First-principles data

We ran r²SCAN+rVV10 on a single Sn adatom on monolayer 1T-PtSe2 (remark: this method missed its lab check on metal adatoms; may depend on the cell and k-mesh) and found that its E$_{ads}$ (vs. isolated atom, negative = bound) is -1.658 eV. When the second intermediate in the cleavage of the Sn–O bond of the SnO$_{2}$ cluster model Sn(OH)$_{3}$-OSn(OH)$_{3}$ by HF$_{2}$⁻ in aqueous solution (no further explicit waters, etchant at 1 mol/L, a path on which the metal first binds the new group; at this point: with the bond whole and a new group other than water on the metal) is calculated with ωB97M-V/SMD//B3LYP-D4, the WBI(Sn–O_leaving) is 0.67, the IAO partial charge of the central Sn is 2.03 e and the IAO atomic charge on the departing O atom is -1.05 e. We ran r²SCAN+rVV10 on a supported Co_3 cluster on bare m-ZrO$_{2}$(-111) (best structure from the search, no reaction with the substrate) (remark: this method missed its lab check) and found that its energy released per atom on forming the adsorbed cluster from free gas-phase atoms (positive if exothermic) is 2.98 eV. When the reaction Ti(N(CH3)2)2Cl2* → Ti(N(CH3)2)Cl2* + N(CH3)2* on Al-terminated Al3Ti(110) precovered with 2.9 CH3CH(CH2)CH3 per nm² (1.4 nm² cell) is calculated with harmonic transition-state theory on rev-vdW-DF2 (remark: this method missed its lab check on clean surfaces' barriers; the layer rearranges into a higher form than its reference, and a lower one may exist; the search may have missed a lower arrangement of the layer; may be too fast, as any rise to the separated fragments isn't counted), the decadic logarithm of the forward rate coefficient in s⁻¹ at 200 °C is 6.0, the decadic logarithm of the forward rate coefficient in s⁻¹ at 300 °C is 7.3, the decadic logarithm of the forward rate coefficient in s⁻¹ at 400 °C is 8.3 and the common logarithm of the reaction probability per surface collision from the gas phase at 300 °C, layer blocking not included is -6.9. We ran HSE06-D3(BJ)//r²SCAN+rVV10 on the reaction Sn* + 4 F* + 3 CH3OH(g) → Sn vacancy + SnF(OCH3)3(g) + 3 HF(g) at a top Sn atom (originally bonded to 6 F) on (001) SnF$_{4}$ (1.65 nm² supercell) (remark: r2SCAN+rVV10 missed its lab check on which materials etch) and found that its energy of the overall reaction per atom removed is 4.80 eV. When an O atom (bonded to 3 Ga; 3.51 Å from the defect) at an O vacancy with one H 2.4 Å away (charge -1; as H on metal; the missing O was bonded to 4 Ga; the metals nearest to the vacant site are Ga at 1.2 Å, Ga at 1.5 Å, Ga at 3.2 Å, Ga at 3.4 Å and Ga at 3.4 Å) in glassy Ga$_{2}$O$_{3}$ is calculated with DFT (r2SCAN) (remark: such values missed their lab check; a learned potential made the glass; metals trap two of the electrons), the electric quadrupole coupling constant C_Q of the O-17 nucleus is 4.13 MHz and the electric-field-gradient (EFG) asymmetry η is 0.24. We ran DFT (r2SCAN) on Br replacing N in indium(III) nitride and found that its d$_{min}$(Br–In), q = +2 is 2.66 Å and its displacement of Br from the lattice site in charge state +2 is 0.12 Å. When an Ag interstitial defect in ZnMgO$_{2}$ (#26) (alloy with an ordered atomic arrangement) is calculated with DFT (r2SCAN) (remark: a lower state may be missing; the spin is unsure), the number of unpaired electrons in the +2 charge state is 1, the number of unpaired electrons in the +1 charge state is 0.0 and the on-site magnetic moment of Ag in the +2 charge state, integrated over the PAW sphere is 0.34 μ_B. We ran rev-vdW-DF2 on the reaction SiH2Cl2* → SiHCl2* + H* on Si-terminated tetragonal WSi2(112) precovered with 4.8 CH3 per nm² (1.24 nm² cell) (remark: this method missed its lab check on clean surfaces' barriers; the surface itself rearranges; the layer rearranges into a higher form than its reference, and a lower one may exist; the saddle is mainly another motion than the bond's breaking) and found that its reverse barrier referenced to the products adsorbed separately is 1.28 eV. We ran binary-encounter-Bethe (BEB) theory on Hartree-Fock orbitals with an ωB97M-V threshold on gaseous GeF(OH)3 (name: fluorotrihydroxygermane) (remark: this method missed its lab check) and found that its maximum total EI cross section is 8.30 Å². When an extra Ni atom in hydrogenated amorphous carbon (a-C:H) with 36% H (Fermi level at mid-gap) is calculated with DFT (r2SCAN) (remark: not checked against measurements; the glass is a bond-switching model), the most stable charge state is 0.00 e. When a Ga atom (bonded to 4 O; 3.23 Å from the defect) at interstitial H (charge -1; as a hydroxyl; nearest metals Ga at 2.4 Å, Ga at 2.5 Å, Ga at 2.8 Å, Ga at 3.0 Å and Ga at 3.2 Å) in a-GaZnO (Ga:Zn = 5:1) is calculated with HSE06 on r²SCAN geometries (remark: such values missed their lab check; a learned potential made the glass; metals trap two of the electrons; includes a lasting rearrangement of the glass), the NQCC C_Q for Ga-71 is -13.9 MHz.